Computed values

## a-InGaO (In:Ga = 3:1), O atom (bonded to 3 In and 1 Ga; 3.27 Å from the defect) at an O vacancy holding one H (charge +1; as H on metal; the missing O was bonded to 4 In; nearest metals In at 2.0 Å, In at 2.2 Å, In at 2.4 Å, In at 2.6 Å and In at 3.3 Å)
DFT (r2SCAN) results
remark: such values missed their lab check; a learned potential made the glass
oxygen-17 quadrupolar coupling C_Q: 1.31 MHz
EFG tensor asymmetry: 0.22

## free-standing (110) slab of zinc blende (F-43m) GaN, 10 cation layers thick, indexed with a = 4.5 Å, b = 4.5 Å, c = 4.5 Å, (2×2) slab, each surface with 3 adsorbed HF per 57 Å²
r²SCAN+rVV10 results
remark: not checked against measurements
average Bader charge per cation in cation layer 1 from each surface, both sides averaged: 1.70 e
average Bader charge per cation in cation layer 2 from each surface, both sides averaged: 1.62 e
average Bader charge per cation in cation layer 3 from each surface, both sides averaged: 1.61 e
average Bader charge per cation in cation layer 4 from each surface, both sides averaged: 1.61 e
average Bader charge per cation in cation layer 5 from each surface, both sides averaged: 1.61 e